With PBEsol on r²SCAN geometries, we obtain for the recoil ejection of Ti from the surface of TiN(100) with 2 O substituted for each N at 8.4 per nm², from the bare surface (Ti atom 0.61 Å below the topmost atom, with 4 Ti-O bonds to the surface, recoil along the outward surface normal, 0.71 nm² cell, 0 K) (remark: not checked against measurements; the free atom's calculated spin isn't the real one's) a neutral Ti removal energy at frozen geometry of 15.81 eV.